DFT results

amorphous Al2O3 film surface with an areal OH density of 7.2/nm², reaction [C2H3O2]* + MoOCl4 → Cl* + [C2H3O2]MoOCl3* at a full inhibitor layer of acetic acid (bound by AcOH + OH* → C2H3O2* + H2O; 5.4 per nm²), surface cell area 1.11 nm², p = 10 Pa by transition-state theory on rev-vdW-DF2//r2SCAN+rVV10 (remark: not checked against measurements; an unconfirmed saddle; one patch of a glass that a learned potential made; other bonds change too; the reference layer relaxed to a lower form; the slab has a lower form; with estimated vibrations) -> Arrhenius activation energy of the reaction from the adsorbed state (400 °C) 2.06 eV, log10 of the rate constant of the reaction from the adsorbed state in s⁻¹ (400 °C) -2.2, log10 of the reverse rate constant in s⁻¹ (400 °C) 7.6, log10 of the forward rate per site in s⁻¹, ignoring the reverse reaction (400 °C) -10.8
bare Pt(111), reaction C5H14NSi* + H2O → SiMe3(NMe2) + OH* at a full inhibitor layer of (dimethylamino)trimethylsilane (bound by SiMe3(NMe2) → SiC5H14N* + ½ H2; 1.8 per nm²), 1.67 nm² cell, gas at 10 Pa by transition-state theory on optB88-vdW//r2SCAN+rVV10 (remark: r2SCAN+rVV10 missed its lab check on layers' densities and losses) -> Arrhenius activation energy of the reaction from the adsorbed state (250 °C) 1.39 eV, log10 of the rate constant of the reaction from the adsorbed state in s⁻¹ (250 °C) -2.3, log10 of the reverse rate constant in s⁻¹ (250 °C) 5.0, Arrhenius activation energy of desorption of the gaseous product (250 °C) 1.05 eV, log10 of the rate constant of desorption of the gaseous product in s⁻¹ (250 °C) 8.8, log10 of the reaction probability per collision (250 °C) -14.6
β-Si3N4(0001) surface terminated with 6.0 OH nm⁻² and 6.0 NH nm⁻², reaction O-H* + Ru(EtCp)2 → O-Ru(EtCp)* + EtCpH (Ru(EtCp)2 = bis(ethylcyclopentadienyl)ruthenium) at a full inhibitor layer of (dimethylamino)trimethylsilane (bound by SiMe3(NMe2) + H* → SiC3H9* + C2H7N; 2.0 per nm²), surface cell area 1.50 nm², p = 10 Pa by transition-state theory on r2SCAN+rVV10 (remark: not checked against measurements; an unconfirmed saddle; the slab has a lower form; with estimated vibrations) -> Arrhenius activation energy of the reaction from the adsorbed state (250 °C) 3.38 eV, log10 of the prefactor of the reaction from the adsorbed state in s⁻¹ (250 °C) 13.2, log10 of the rate constant of the reaction from the adsorbed state in s⁻¹ (250 °C) -19.4, log10 of the reverse rate constant in s⁻¹ (250 °C) 10.8, log10 of the reaction probability per collision (250 °C) -32.5
amorphous SiO2 film surface with an areal OH density of 4.1/nm², reaction O-H* + Ru(PhEt)(Et-chd) → O-Ru(PhEt)(Et-chd·H)* (Ru(PhEt)(Et-chd) = (1-ethyl-1,4-cyclohexadiene)(ethylbenzene)ruthenium) at a full inhibitor layer of bis(dimethylamino)dimethylsilane (bound by SiMe2(NMe2)2 + H* → SiC4H12N* + C2H7N; 2.1 per nm²), less one molecule per cell,, surface cell area 1.45 nm², p = 10 Pa by transition-state theory on rev-vdW-DF2//r2SCAN+rVV10 (remark: not checked against measurements; a spectator ligand has slipped on or left its metal; one patch of a glass that a learned potential made; the reference layer relaxed to a lower form; the slab has a lower form; with estimated vibrations) -> Arrhenius activation energy of the reaction from the adsorbed state (250 °C) 1.95 eV, log10 of the rate constant of the reaction from the adsorbed state in s⁻¹ (250 °C) -5.7, log10 of the reverse rate constant in s⁻¹ (250 °C) 6.4, log10 of the forward rate per site in s⁻¹, ignoring the reverse reaction (250 °C) -12.5
bare tungsten(110), reaction Hf(NEtMe)4 → C12H31HfN4* + H* (by C-H scission; Hf(NEtMe)4 = tetrakis(ethylmethylamido)hafnium) at a full inhibitor layer of pyridine (bound by pyridine → C5H4N* + ½ H2; 4.7 per nm²), less one molecule per cell,, surface cell area 1.48 nm², p = 10 Pa by transition-state theory on rev-vdW-DF2//r2SCAN+rVV10 (remark: not checked against measurements; the inhibitors move aside, over an unknown barrier; with estimated vibrations) -> Arrhenius activation energy of the reaction from the adsorbed state (250 °C) 1.47 eV, log10 of the rate constant of the reaction from the adsorbed state in s⁻¹ (250 °C) -4.8, log10 of the reverse rate constant in s⁻¹ (250 °C) 3.6, log10 of the reaction probability per collision (250 °C) -17.3
clean TiN(100) surface, reaction MoF6 → MoF5* + F* at a full inhibitor layer of aniline (bound by aniline → C6H6N* + ½ H2; 4.5 per nm²), surface cell area 1.78 nm², p = 10 Pa by transition-state theory on optB88-vdW//r2SCAN+rVV10 (remark: not checked against measurements; from a constrained structure, not a true saddle; the adsorbed precursor is ionized, so this holds only at about one per cell; the rate leaves out the wait in a deeper state, so may be far too fast; the top may be a constrained point on the way into the layer; with estimated vibrations) -> Arrhenius activation energy of the reaction from the adsorbed state (400 °C) 1.55 eV, log10 of the rate constant of the reaction from the adsorbed state in s⁻¹ (400 °C) 0.5
bare cobalt(0001), reaction Ru(EtCp)2 → C14H17Ru* + H* (by C-H scission; Ru(EtCp)2 = bis(ethylcyclopentadienyl)ruthenium) at a full inhibitor layer of aniline (bound by aniline → C6H6N* + ½ H2; 2.0 per nm²), less one molecule per cell,, surface cell area 1.47 nm², p = 10 Pa by transition-state theory on optB88-vdW//r2SCAN+rVV10 (remark: not checked against measurements; an unconfirmed saddle; with estimated vibrations) -> Arrhenius activation energy of the reaction from the adsorbed state (250 °C) 0.34 eV, log10 of the rate constant of the reaction from the adsorbed state in s⁻¹ (250 °C) 9.8, log10 of the reverse rate constant in s⁻¹ (250 °C) 5.1, log10 of the reaction probability per collision (250 °C) 0.0
amorphous HfO2 film surface with an areal OH density of 6.7/nm², reaction [C2H5S]* + HfCl4 → Cl* + [C2H5S]HfCl3 at a full inhibitor layer of ethanethiol (bound by EtSH + OH* → C2H5S* + H2O; 3.3 per nm²), less one molecule per cell,, surface cell area 1.19 nm², p = 10 Pa by transition-state theory on r2SCAN+rVV10 (remark: not checked against measurements; from a constrained structure, not a true saddle; one patch of a glass that a learned potential made; the true top may be higher; with estimated vibrations) -> Arrhenius activation energy of the reaction from the adsorbed state (250 °C) 1.15 eV, log10 of the prefactor of the reaction from the adsorbed state in s⁻¹ (250 °C) 13.1, log10 of the rate constant of the reaction from the adsorbed state in s⁻¹ (250 °C) 2.1, log10 of the reaction probability per collision (250 °C) 0.0